GaAs (gallium(III) arsenide) [F-43m], ordered substitutional alloy with S occupying 1/8 of the As sites, electrically neutral F-43m cell of Ga8As7S, tensile test along [111], fully relaxed apart from the imposed strain by r2SCAN (remark: not checked against measurements; earlier instabilities weren't tested) -> theoretical tensile strength, taken at the first true-stress peak 9.44 GPa, critical engineering strain ε_c at peak tensile stress 11.9 %, Δσ_ideal/σ_ideal(pure host) -28.2 %
gaseous OsI4, name: osmium tetraiodide by ωB97M-V//ωB97X-D3(BJ) -> multiplicity of the electronic ground state 1
the first transition state in the aqueous oxidation of the Si-Si bond of SiH2(OH)-Si(OH)3 (a cluster model of silicon) by HO2⁻, 3 further explicit waters, etchant at 1 mol/L, multistep oxidation; at this point: Si-O forms and H transfer by B3LYP-D4/C-PCM -> length of the Si–Si bond to the leaving group 2.342 Å, magnitude of the imaginary wavenumber 707 cm⁻¹, silicon–oxygen separation along the forming bond 2.514 Å, angle between the forming bond and the leaving-group bond 78 degrees
amorphous SiO2 with 4.1 OH per nm² plus the O-WF5* groups left by O-H* + WF6 → O-WF5* + HF, reaction WF5* + H2 → WHF4* + HF, in-plane cell area 1.45 nm², pressure of the gas 10 Pa by transition-state theory on r2SCAN+rVV10 (remark: not checked against measurements; one patch of a glass that a learned potential made; the reference surface relaxed to a lower form; the slab has a lower form) -> E_a(from adsorbed state, 250 °C) in the Arrhenius rate law 1.62 eV, log10(A / s⁻¹) for the reaction from the adsorbed state at 250 °C 9.8, log10 of the first-order rate constant for reaction of the adsorbed species, in s⁻¹, at 250 °C -5.9, log10 of the rate constant of the reverse reaction in s⁻¹ at 250 °C 10.1, log10 of the probability of reaction per gas-surface collision at 250 °C -18.8
beta-Ga2O3 [C2/m], F on O's site next to a vacancy of O, in the lowest form on its migration path by HSE06 (remark: a rival form or path lies close; not checked against measurements) -> P_min (q = +1, E_F at VBM), lowest principal value of the elastic dipole tensor P_ij (P > 0 for expansion) -9.0 eV, middle eigenvalue of the elastic dipole tensor, charge state +1, E_F at the valence band maximum (positive for lattice expansion) -0.5 eV, maximum eigenvalue of the elastic dipole tensor P_ij for q = +1 and E_F = E_VBM (positive = expansive) 2.4 eV
bare TiN(100), MoOCl4 adsorbed on a full inhibitor layer of butanal (bound by butanal → C4H7O* + ½ H2; 5.6 per nm²), 1.78 nm² cell by transition-state theory on rev-vdW-DF2//r2SCAN+rVV10 (remark: not checked against measurements; each molecule is taken to wait as the bound ion; the adsorbed precursor is ionized, so this holds only at about one per cell; with estimated vibrations) -> Arrhenius activation energy of molecular desorption at 400 °C 1.23 eV, log10 k_des (k_des in s⁻¹) for desorption of the intact molecule at 250 °C 4.7, log10 k_des (k_des in s⁻¹) for desorption of the intact molecule at 400 °C 7.4, log10 k_des (k_des in s⁻¹) for desorption of the intact molecule at 550 °C 9.0
Y- and Ta-codoped o-ZrO2 (Pca2₁), Y at 3.12% and Ta at 3.12% of the cation sublattice, mechanically free, single Zr30YTaO64 SQS, monodomain, long axis as 1, polarization as 3, sign of P taken from the fluorite reference by LDA (remark: not checked against measurements) -> elastic stiffness C11 398 GPa, elastic stiffness C22 391 GPa, elastic stiffness C33 368 GPa, elastic stiffness C23 132 GPa, elastic stiffness C13 127 GPa, elastic stiffness C12 164 GPa
GaN (gallium(III) nitride) [P63mc], Ti_Ga at the (0001) I1 stacking fault, in the q = +1 charge state by HSE06 on r2SCAN geometries (remark: not checked against measurements) -> dopant segregation energy at the site closest to the fault plane, taken from the side of the polar fault with the lower dopant energy, negative values meaning segregation is favored 0.031 eV, dopant segregation energy at the most favorable site near the fault, taken from the side of the polar fault with the lower dopant energy, negative values meaning segregation is favored 0.001 eV
surface obtained by adding 1.7 HF units per nm² to clean Si(100) with p(2×2) dimer buckling, recoil ejection of H from the surface, PKA: H with 1 H–Si bond to the surface, depth from topmost atom: 0.07 Å, E_PKA = 3.681 eV, direction: outward normal, cell: 1.18 nm², temperature: 0 K, one trajectory by r2SCAN molecular dynamics -> height gained by the hydrogen atom after 2.14 fs 0.53 Å, height gained by the hydrogen atom after 4.97 fs 1.05 Å, height gained by the hydrogen atom after 9.24 fs 1.56 Å, height gained by the hydrogen atom after 15.36 fs 2.05 Å
substitutional chlorine impurity (Cl_O) in amorphous InGaZnO4, first shell of the O site before the defect is introduced: Ga at 1.83 Å, Zn at 1.93 and 1.96 Å by DD-PBE0 (remark: a learned potential made the glass; not checked against measurements; one site in one model) -> energy of reaction of ½Cl2 with the oxygen vacancy of charge 0 to give a filled site of charge +1 (Fermi level at the bottom of the conduction band, negative if energetically favourable) -2.05 eV, energy of reaction of ½Cl2 with the oxygen vacancy of charge +2 to give a filled site of charge +1 (Fermi level at the bottom of the conduction band, negative if energetically favourable) -2.23 eV
pristine Co(0001), reaction C4H9S* + H2O → BuSH + OH* at a full inhibitor layer of butanethiol (bound by BuSH → C4H9S* + ½ H2; 6.1 per nm²), slab cell with a surface area of 1.47 nm² by r2SCAN+rVV10 -> d_TS(H–S) of the bond formed in the reaction 1.48 Å, d_TS(O–H) of the bond cleaved in the reaction 1.37 Å, S-Co interatomic distance at the TS geometry (min. of 3 bonds broken in the reaction) 2.28 Å, longest of the 3 scissile S–Co bond lengths in the TS geometry 2.86 Å, lower bound on the imaginary frequency along the reaction coordinate at the transition state 601 cm⁻¹, ZPE(TS) − ZPE(separated reactants) -0.03 eV
an adlayer of CH3O on Al-terminated γ-TiAl(110), 1.37 nm² cell by r2SCAN+rVV10//rev-vdW-DF2 (remark: not checked against measurements; the surface itself rearranges; the slab's lower magnetic state isn't used) -> mean formation energy per adsorbate at 7.3 per nm², referenced to CH4(g), H2O(g) and H2(g) -0.14 eV